Calculated properties

Q: What does DFT (r2SCAN) give for a freestanding [100]-oriented nanowire, 1.32 nm in diameter, of Nb (Im-3m, No. 229) (25 atoms per period) (remark: magnetic here, unlike the bulk, perhaps spuriously; functionals differ widely on its moments)?
A: The largest atomic magnetic moment is 0.29 μB, the lowest atomic magnetic moment (negative if opposed to the largest) is 0.01 μB and the net sum of the atomic magnetic moments (per 25-atom cell) is 2.23 μB.

Task: estimate the BEEF-vdW on rescaled rev-vdW-DF2 geometries result for Cu(110) with one Cu atom 1.2 Å below the surface replaced by Pt (remark: the same calculation in rev-vdW-DF2 missed its lab check on pure metals).
Answer: substitution energy (Pt taken from solid Pt, Cu returned to solid Cu) -0.61 eV and segregation energy (from the like site 3.7 Å deep, negative if this site is favored) -0.01 eV

Q: What does ωB97M-V//ωB97X-D3(BJ) give for dissociative electron attachment to gas-phase GeClBr2 yielding Cl⁻ and GeBr2 (remark: not checked against measurements)?
A: The thermochemical threshold energy at 0 K is -1.58 eV.

Q: What does DFT (r2SCAN) give for N_O in amorphous In-Ga-Zn-O (In:Ga:Zn = 2:1:1) (O site originally coordinated by two Ga at 1.83 and 1.84 Å and one Zn at 2.03 Å) (remark: a learned potential made the glass; not checked against measurements, and a related check on crystals missed; the RPA puts such levels lower in energy; one site in one model)?
A: The transition level below conduction band (+1/-1) is 0.57 eV.

Task: estimate the one-shot HSE06 on r2SCAN+rVV10 orbitals and geometries result for a free-standing (-101) slab of monoclinic (P21/c) HfO2 with 8 cation layers (2×1 lateral cell, bare surfaces) (remark: not checked against measurements; the k-mesh can miss a band edge).
Answer: electron affinity (from the bulk band edge, mean of both faces) 2.03 eV

Task: estimate the r2SCAN ΔSCF on r2SCAN+rVV10 geometries result for a C atom (in C9H23HfN3; bonded to H, N and C) of the adsorbed product of the step O-Hf(NEtMe)3* + H → O-Hf(NEtMe)2(NMeCHMe)* + H2 (earlier: Hf(NEtMe)4 binds at O-H and loses NEtMe as HNEtMe) on hydroxylated α-cristobalite SiO2(101) (single silanols, 4.9 OH/nm²) (surface coverage 0.61 nm⁻²) (remark: its lab check passed, but had no case like this; the product may have lower forms; about the mean of a spin-split line).
Answer: core-level C 1s binding energy (from the vacuum level of the adsorbate-free surface, calibrated to one measured line) 289.87 eV

Task: estimate the r2SCAN+rVV10//rev-vdW-DF2 result for an adlayer of atomic Mo on Mo/N-terminated β-Mo2N(001) (surface cell area 1.08 nm²) (remark: not checked against measurements; the surface itself rearranges; lies above a mixture of thinner and denser layers in rev-vdW-DF2).
Answer: mean formation energy per adsorbate (7.4 per nm², against Mo(s)) 1.08 eV

Task: estimate the CCSD(T)//PBE0-D3(BJ) result for the gas-phase reaction Cu(P(CH3)3)(acac) → Cu(acac) + P(CH3)3 (acac: acetylacetonate) (remark: not checked against measurements).
Answer: reaction enthalpy at 298 K 174.0 kJ/mol

Task: estimate the r2SCAN + T-matrix and Boltzmann transport result for Te on Si's site in diamond cubic Si (Fd-3m) (charge +1, 1 unpaired electron, no free-carrier scattering, 1e20 defects/cm³) (remark: this method missed its lab check on dopants that give free carriers; leaves out scattering by the defect's spin or reorientation; sensitive to a small gap between the defect's levels).
Answer: lattice thermal conductivity at 300 K (free paths limited by boundaries to 20 nm) 13.0 W/(m K), lattice thermal conductivity at 300 K (free paths limited by boundaries to 100 nm) 23.0 W/(m K) and lattice thermal conductivity at 300 K (free paths limited by boundaries to 1000 nm) 32.4 W/(m K)

Q: What does HSE06//r2SCAN+rVV10 give for the removal of one surface atom as GeF4(g) on (100)-(2×1) Si0.5Ge0.5 with a single H on each dimer atom, after trading 4.9 H per nm² for F (1.23 nm² surface cell) (remark: not checked against measurements; a rebuilt layer, which a real surface needn't reach; an upper bound; one random arrangement of the alloy)?
A: The removal energy (at the easiest site found, with any ligands taken from the surface) is 5.89 eV.

Task: estimate the LDA on r2SCAN+rVV10 geometries result for B dopant on the Al sublattice at the (21-30)-plane 180° domain wall in wurtzite AlN (kinked IDB* (one kink per 2½ cells) advancing by kink motion, -2% biaxial strain in the plane normal to the polar axis, defect charge 0, wall area per defect 81 Å²) (remark: not checked against measurements).
Answer: barrier for the wall to step through the defect (easier direction) 0.920 eV, barrier for the wall to step through the defect (harder direction) 0.925 eV, highest overall climb for the wall to pass the defect (easier direction) 1.496 eV, highest overall climb for the wall to pass the defect (harder direction) 1.496 eV and barrier for the same area of wall without the defect 1.209 eV

Task: estimate the DFT-PBEsol result for Fe substituting for Si (Fe_{Si}) in CoSi2 (Fm-3m, No. 225).
Answer: local magnetic moment of the Fe defect atom along the cell's 1.76 μB

Task: estimate the r2SCAN+rVV10 result for InP (110) surface, bare before adsorption, with 1.4 × 10¹⁴ Cl atoms/cm² adsorbed (1.47 nm² surface cell).
Answer: number of broken back bonds in the cell 0.0

Q: What does HSE06 ΔSCF on r2SCAN+rVV10 geometries give for an F atom (bonded to Zn and Ga of the surface) of reacted NF3 (split into FNO (with O from the slab, with no bond to the surface), F (on Ga and Zn) and F (on Ga)) on amorphous InGaZnO4 with 6.9 OH per nm² (coverage 0.86 per nm²) (remark: its lab check passed, but had no case like this; one small patch, and a learned potential made the glass; the surface is metastable, as it has a lower form; other products may be lower)?
A: The core-level F 1s binding energy (from the vacuum level of the adsorbate-free surface, calibrated to one measured line) is 689.83 eV.

Q: What does r2SCAN+rVV10//rev-vdW-DF2 give for CH2NH adsorbed on Al/Rh-terminated RhAl(110) (remark: the same calculation in rev-vdW-DF2 missed its lab check)?
A: The adsorption energy (negative if bound) is -1.53 eV and the formation energy (against CH4(g), NH3(g) and H2(g)) is 1.16 eV.

Q: What does DFT (r2SCAN) give for Al5Mo (R-3c, No. 167) (remark: not checked against measurements)?
A: The squared Drude plasma energy (along a) is 15.0 eV² and the squared Drude plasma energy (along c) is 17.3 eV².

Q: What does r2SCAN+SOC + Boltzmann transport with a constant relaxation time give for L12 ScPd3 (r2SCAN-relaxed structure) (remark: the same calculation in r2SCAN missed its lab check on Hall coefficients for a constant mean free path)?
A: The ordinary weak-field Hall coefficient at 295 K (negative if electron-like) is 1.46 ×10⁻¹⁰ m³/C.

Q: What does PBEsol + a wind-force scattering model give for the jump of one solute Hf atom into a neighboring Ag vacancy in Ag (Fm-3m) (2.9 Å jump with fractional vector 0, 0.5, 0.5) (remark: the same calculation in r2SCAN missed its lab check)?
A: The electron-wind coefficient K, the wind's effective charge times the resistivity (negative if pushed along the electron flow) (current along the jump) is -439 μΩ cm.

Q: What does HSE06 ΔSCF on r2SCAN geometries give for the O–O complex (O_{i}–O_{i}) in 4H-SiC (4H polytype, charge -2, atom: O with 1 C at 1.44 Å and 2 Si at 1.63 to 2.09 Å, part of the defect) (remark: such values missed their lab check)?
A: The core-level O 1s binding-energy shift (relative to O on C's site at charge +2) is -3.09 eV.

Task: estimate the transition-state theory on optB88-vdW//r2SCAN+rVV10 (no better than guessing on published processes) result for the initial uptake of tetrakis(ethylmethylamido)hafnium after the inhibitor acetylacetone (enol) (100 Pa; a layer with a one-molecule gap in each cell wherever it stays) on clean W(110) compared with amorphous SiO2 with an OH density of 4.1 nm⁻² (P_prec = 10 Pa) (remark: r2SCAN+rVV10 missed its lab check on sticking probabilities; first steps on ideal surfaces, not a film's selectivity; one patch of a glass that a learned potential made; the slab has a lower form; this approach missed its lab check on selectivity; uptake on SiO2 may be too high; uptake on W(110) is rough).
Answer: log10 of the uptake rate on W(110) over that on SiO2 (150 °C) -4.3, log10 of the uptake rate on W(110) over that on SiO2 (250 °C) -5.6 and log10 of the uptake rate on W(110) over that on SiO2 (350 °C) -6.5

Q: What does r2SCAN-D4//ωB97X-D3(BJ) give for the gas-phase dissociation TiCl2Br → TiCl2 + Br (remark: not checked against measurements)?
A: The bond dissociation energy at 0 K is 4.05 eV.

Task: estimate the transition-state theory on rev-vdW-DF2//r2SCAN+rVV10 result for the reaction HfCl4 → HfCl3* + Cl* at a full inhibitor layer of ethanol (bound by EtOH → C2H5O* + ½ H2; 6.7 per nm²), less one molecule per cell, on clean TiN(100) (surface cell area 1.78 nm², p = 10 Pa) (remark: not checked against measurements; from a constrained structure, not a true saddle; the rate leaves out the wait in a deeper state, so may be far too fast; the top may be a constrained point on the way into the layer; with estimated vibrations).
Answer: log10 of the rate constant of the reaction from the adsorbed state in s⁻¹ (250 °C) 9.1

Q: What does HSE06 on r2SCAN+rVV10 geometries give for brookite-phase TiO2 with 1 magnesium substituted for titanium and 1 oxygen vacancy for every 16 formula units (most stable configuration found, fully relaxed cell) (remark: the same calculation in r2SCAN+rVV10 missed its lab check; these methods wrongly put other TiO2 phases below rutile; the brookite cell's phonons weren't tested)?
A: The energy relative to the rutile phase is -33.8 meV per formula unit.

Q: What does DFT (r2SCAN) give for H_i near the a-HfO2/a-InGaZnO4 interface (amorphous InGaZnO4 layer, 1.0 Å away from interface 2, bonded to 1 oxygen when the charge is +1, and to 1 hafnium and 1 indium when it is -1, Fermi level at the top of the valence band of amorphous InGaZnO4, with respect to H2 molecules) (remark: one site in one model; not checked against measurements)?
A: The formation energy (charge +1) is -2.80 eV.

Task: estimate the r2SCAN+SOC + a Boltzmann size-effect model result for L12 NbZn3 (Pm-3m, No. 221) (grain-boundary-free, perfectly rough surfaces (p = 0), orientationally averaged) (remark: not checked against measurements; its bulk resistivity comes from a calculation that missed its lab check).
Answer: thin-film resistivity at 295 K (5 nm thick) 25.6 μΩ cm, thin-film resistivity at 295 K (10 nm thick) 18.8 μΩ cm, thin-film resistivity at 295 K (20 nm thick) 15.1 μΩ cm and thin-film resistivity at 295 K (50 nm thick) 12.9 μΩ cm

Task: estimate the RPBE//r2SCAN+rVV10 result for the reaction N(g) → N(surface) on RuAl (110) surface, bare before adsorption, with 16.0 × 10¹⁴ N atoms/cm² adsorbed (1.00 nm² surface cell) (remark: r2SCAN+rVV10 missed its lab check; a rebuilt layer, which a real surface needn't reach; r2SCAN+rVV10's magnetism here may be an artefact).
Answer: mean reaction energy (from zero up to this coverage) -4.93 eV

Q: What does RPBE//rev-vdW-DF2 give for the reaction NHNH* → 2 NH* on Mo(111)?
A: The activation barrier from the adsorbed reactant is 0.43 eV and the energy of the transition state relative to the gas-phase reactant is -1.79 eV.

Q: What does PBE0-D3(BJ)//ωB97X-D3(BJ) give for the gas-phase electron-impact dissociative ionization e + Mo(C6H6)(CO)2 → Mo(C6H6)(CO)⁺ + CO + 2e (remark: not checked against measurements)?
A: The thermochemical threshold energy at 0 K is 8.62 eV.

Q: What does PBEsol on HSE06 geometries give for a substitutional Al atom (Al_{C}) in cubic diamond (C) (charge +1, spin 1, about C3v symmetry, nucleus: C with 3 C at 1.51 Å and 1 Al at 1.76 Å, 2.93 Å from the atom with the most spin) (remark: probably depends on the cell's size)?
A: The isotropic ¹³C hyperfine coupling a is -1.61 MHz, the axial ¹³C hyperfine coupling b (A∥ = a + 2b) is -0.35 MHz and the net spin on the atom (in its Voronoi cell) is 0.009 electrons.

Task: estimate the DD-RSH-CAM result for Mo substituting for Al (Mo_{Al}) in In3AlAs4 (P-43m, No. 215) (alloy with an ordered atomic arrangement).
Answer: emission width at 300 K (hole capture at charge 0) 0.26 eV

Q: What does DD-PBE0 on HSE06 geometries give for C substituting for O (C_{O}) in alpha-Al2O3 (charge 0, spin 1, about C2 symmetry, nucleus: C with 4 Al at 1.94 to 2.09 Å, part of the defect and with the most spin)?
A: The isotropic ¹³C hyperfine coupling a is 20.5 MHz, the axial ¹³C hyperfine coupling b (A∥ = a + 2b) is -35.0 MHz and the net spin on the atom (in its Voronoi cell) is 1.448 electrons.

Q: What does HSE06 + Boltzmann transport with a constant mean free path give for La2Zn5Pb (Cmcm) (r2SCAN structure, axes a < c < b) (remark: the same calculation in r2SCAN missed its lab check; a component's sign depends on the scattering that is assumed; so anisotropic that a polycrystal's value can lie far from the mean)?
A: The ordinary weak-field Hall coefficient at 295 K (negative if electron-like) (field along a) is -6.16 ×10⁻¹⁰ m³/C, the ordinary weak-field Hall coefficient at 295 K (negative if electron-like) (field along b) is 1.81 ×10⁻¹⁰ m³/C, the ordinary weak-field Hall coefficient at 295 K (negative if electron-like) (field along c) is 0.062 ×10⁻¹⁰ m³/C and the ordinary weak-field Hall coefficient at 295 K (negative if electron-like) (averaged over directions) is -1.43 ×10⁻¹⁰ m³/C.